| Compound | Symmetry | Functional | Result |
|---|---|---|---|
| LiCeSb2 | P4/nmm | r2SCAN+rVV10 | 5d-projected electron count per Ce site in the occupied bands 2.2; 4f-projected electron count per Ce site in the occupied bands 1.1; occupied Ce 4f band center relative to the Fermi level -0.37 eV; 5s-projected electron count per Sb site in the occupied bands 1.6; occupied Sb 5s band center relative to the Fermi level -8.99 eV; 5p-projected electron count per Sb site in the occupied bands 3.6 |
| Sc2Fe3Ga | R-3m | r²SCAN | largest sphere-integrated spin magnetisation 2.47 Bohr magnetons |
| CrRhPt2 | I4/mmm | r²SCAN | net magnetic moment μ 0.0 μB/atom |
| Li3Np2TiS6 | C2/m | r²SCAN | energy offset ΔE to the next same-spin valence band 0.00 eV |